## AsB4Ga2Sb5 (Pmm2)
DFT-r2SCAN results
Debye temperature (elastic): 398.2 K

## TiPtGe (P21/m)
DFT-r2SCAN results
Debye temperature (elastic): 290.6 K

## Ag3NbS3Se (R3m)
DFT-r2SCAN results
Debye temperature (elastic): 176.5 K

## Cd3SeTe3Zn (P3m1)
DFT-r2SCAN results
Debye temperature (elastic): 178.3 K

## Be2CsI5 (C2)
DFT-r2SCAN results
Debye temperature (elastic): 119.2 K

## rock-salt lead telluride
PET-MAD-S 1.6 (machine-learned potential) results
Debye temperature (elastic): 160.9 K
experiment: Debye temperature 125 K (cubic, single crystal)

## LaSeTeTl (P-6m2)
DFT-r2SCAN results
Debye temperature (elastic): 160.9 K

## As3Cd2CsMg2 (P4mm)
PET-MAD-S 1.6+D3(BJ) (machine-learned potential) results
Debye temperature (elastic): 227.6 K

## Hf2N2Se (Immm)
SevenNet-0+D3(BJ) (machine-learned potential) results
Debye temperature (elastic): 282.5 K

## Co3V2 (Cmcm)
DFT-r2SCAN results
Debye temperature (elastic): 430.5 K

## CaN2Sn (Pmmn)
DFT-PBEsol results
Debye temperature (elastic): 406.4 K

## Co2Ge3Hf3Mo (Amm2)
DFT-HSE06 results
Debye temperature (elastic): 397.9 K